First-principles data

formula	space group	case	functional	result
ordered Sc2In0.5Al0.5	P-6m2	+4.5% shear deformation between [0001] and [1-100]	DFT (PBEsol)	electronic density of states near the Fermi level (within about 0.2 eV) 1.368 states/eV per atom; E(ε) − E(0) 6.444 meV/atom; tangential stress 2.127 GPa
In3BN2P2	Pm	-	N12	volume 16.4 Å^3/atom
FeBiO4	Cmmm	-	HISS	volume 11.7 Å^3/atom
Ga6N2P3As	P3m1	-	PBEsol+D3(BJ)	electronic density of states near the Fermi level (within about 0.4 eV) 0.066 states/eV per atom